BaFe6Ni3As5 [P63/mmc]
functional: PBE
mean atomic volume: 15.2 Å³ per atom